First-principles data

aqueous-phase [V(C₂H₄O₂)(OH)(H₂O)₄]2+, octahedral, triplet, ligand bound by 1 carboxyl O, protonated at carboxyl O; ligand, in any protonation state: acetate by B3LYP-D4/C-PCM with no outer waters → V-O(carboxy) bond length 2.038 Å, vanadium–hydroxide bond length 1.859 Å, shortest V–O(aqua) bond length 2.064 Å, length of the longest vanadium–water bond 2.084 Å